Calculated properties

With HSE06+D3(BJ), we obtain for O1-NiO2 (P-3m1) (+1.5% uniaxial strain along [1-100]) a calculated E_g^dir of 2.492 eV. Calculations on MgHgZnS3 (P3m1) with DFT (LDA) yield a m_h* (harmonic average over directions) of 0.350 m_0. Calculations on Y3LaTeSe3At4 (Cm, monoclinic) with PET-MAD-S 1.6+D3(BJ) (machine-learned potential) yield a volume per atom of 36.8 A^3/atom. With PBEsol on HSE06 bands with spin–orbit coupling, we obtain for ordered Sc0.5Al0.5N (Pmmn, orthorhombic) a one-third of the trace of the electron mobility tensor at 300 K of 201.2 cm²/(V s), a longitudinal electron mobility (parallel to stress, 300 K) of 200.4 cm²/(V s), a mean transverse electron mobility (⊥ to the loading axis, 300 K) of 201.6 cm²/(V s), a Tr(μ_h)/3 at T = 300 K of 152.1 cm²/(V s), a μ_h along the stress axis at 300 K of 113.2 cm²/(V s) and an average μ_h normal to the stress axis at 300 K of 171.5 cm²/(V s).